Simulation summary

vdW-DF-cx predicts that the (001) surface of HfZr2N3 [Immm] (19.3 Å film) has a work function of 2.4 eV. r2SCAN+rVV10 gives a 2D sheet of SnPb₃O₄ [I4mm, #107] (2 ML) a calculated E_g of 1.7 eV. revPBE+D3(BJ) predicts that a (0001)-oriented surface of beta-trisilicon tetranitride (7.3 Å thin film) (remark: doubtful: it includes the strain energy of another functional's geometry) has a surface energy γ of 3.2 J m⁻². As measured, Si3N4 (phase not stated) has a mean surface energy of 1.8 J/m² (powder, clean, not oxidised). DFT-PBEsol predicts that a neutral N interstitial in Ti5Te4 [I4/m] (27-atom cell, Te-rich) has a defect formation energy of -3.5 eV. HSE06@PBE gives Na3BSe2S [Cc] a calculated E_g of 3.2 eV. DFT-PBE gives the (010) surface of alpha-ScHO2 [Pnma] (6.5 Å film) an ionization potential of 6.2 eV. DFT-r2SCAN predicts that ordered Hf₀.₅Zr₀.₅O₂ [I4̄m2, #119] has a calculated E_g of 4.6 eV. HSE06@PBE gives the (0001) surface of β-Ge3N4 [P63/m] (4.6 Å film) an ionization potential of 6.9 eV. WC predicts that the neutral In vacancy (VIn) (site 3 of 3) in In₆P₃As₂Sb [P4̄m2, #115] (24-atom cell, chemical potentials of the pure elements) (remark: doubtful: it includes the strain energy of another functional's geometry) has a defect formation energy of 3.5 eV. WC gives the (010) surface of In3PAsSb [Cm] (8.7 Å film) an electron affinity (EA) of 3.7 eV. LAK gives Sb incorporated on the Ge sublattice (SbGe) in LaAl₂Ge₂ [P3̄m1, #164] (substituted fraction x = 1/12) (remark: doubtful: it includes the strain energy of another functional's geometry) a substitution energy of 0.5 eV. DFT-PBEsol gives PbSn [R3̄m, #166] a heat of formation of 0.0 eV/atom. DFT-PBE predicts that H₂InCrO₄ [Pm, #6] has a lattice constant a of 4.499 Å, a unit cell dimension b of 3.164 Å and a c of 5.150 Å. DFT-PBEsol gives a (100)-oriented surface of Ga₃PAs₂ [Imm2, #44] (7.9 Å thin film) a mean NN distance of 2.369 Å, a distance between the top and bottom atomic planes of the slab of 6.499 Å and a smallest interatomic separation of 2.324 Å. HSE03 predicts that In₃Al₂P₃As₂ [Cm, #8] has a calculated largest energy gap near the Fermi level of 1.363 eV and a calculated occupied-unoccupied gap of 1.363 eV. DFT-PBE predicts that Sr₂H₃NO₆ [P6̄2m, #189] has a one-third of the trace of the high-frequency dielectric tensor of 2.801.